Calculations on ScHfZr2N in Cmc21, no. 36 with DFT-PBEsol yield a formation energy referenced to the Cmcm phases of ScZr3N and ScHf3N of -7.806 meV per atom.